First-principles data

We ran r²SCAN+rVV10 on Sc₂Ni₃Si (space group #194) and found that its formation energy is -0.75 eV per atom.
When BaAu₂SnSeS₃ (space group #1) is calculated with PET-OMat-S (machine-learned potential), the formation energy is -0.75 eV per atom.
When NbW₂Mo₃ (space group #65) is calculated with PET-OMAD-S (machine-learned potential), the formation energy is -0.04 eV per atom.
We ran r²SCAN+rVV10 on an ultrathin sheet of ScInSnF₆ (space group #143) (1 layer) (remark: doubtful) and found that its formation energy is -3.01 eV per atom.
We ran PET-MAD-S 1.6 (machine-learned potential) on Zr₂RuZn (space group #123) and found that its formation energy is -0.45 eV per atom.
When ordered Zr₀.₂₅Ti₀.₇₅Te₃ (space group #8) is calculated with r²SCAN+D3(BJ), the formation energy is -0.64 eV per atom.
We ran DFT (r2SCAN) on Ni₇PdSe₈ (space group #164) and found that its formation energy is -0.26 eV per atom.
When Fe2Co3Ni4 (space group C2/m) is calculated with DFT (PBEsol), the formation energy is -0.01 eV per atom.
We ran vdW-DF2 on TlCrO₂Cl₂ (space group #25) and found that its formation energy is -1.29 eV per atom.
We ran SevenNet-l3i5+D3(BJ) (machine-learned potential) on Y₄N₂BrCl₅ (space group #8) and found that its formation energy is -2.25 eV per atom.
We ran r²SCAN+D3(BJ)-ATM on an ultrathin sheet of Zr₂TaSnSe₈ (space group #6) (1 layer) and found that its formation energy is -1.03 eV per atom.
When GaAlBAs₃ (space group #44) is calculated with DFT (r2SCAN), the formation energy is -0.22 eV per atom.